Calculated properties

Crystal, Space group, System, Functional, Remark, Specific surface energy [J/m^2]
Zr5Si2Bi, "I4/mcm, No. 140", (1 0 5) slab, DFT (r2SCAN), -, 1.61
Er3TlS, Pnma, (121) surface, DFT (r2SCAN), -, 1.11
MgGa2SiN4, "I-42m, No. 121", (1 1 0) slab, DFT (r2SCAN), -, 2.15
Si2(CN2)N2, "Pba2, No. 32", (0 1 1) slab, r2SCAN+rVV10, may be polar, 1.95
ordered Mg0.5Hg0.5SnAs2, "I-4, No. 82", (0 0 1) slab, r2SCAN+rVV10, -, 0.73
Ge5Te6, "C2/c, No. 15", (1 3 1) slab, DFT (r2SCAN), -, 0.18
MgHfIr2, "Fm-3m, No. 225", (1 1 1) slab, DFT (r2SCAN), -, 2.65
NaB3H8, "Pmmn, No. 59", (0 1 0) slab, r2SCAN+rVV10, -, 0.11
GdCuS2, "P21/c, No. 14", (1 1 -1) slab, DFT (r2SCAN), -, 0.59
InO(OH), "Pmn21, No. 31", (0 1 0) slab, r2SCAN+rVV10, -, 1.08
kesterite Cu2ZnGeS4, I-4, (110) surface, DFT (r2SCAN), -, 0.62
Li2SrGeTe4, I-42m, (001) surface, DFT (r2SCAN), -, 0.38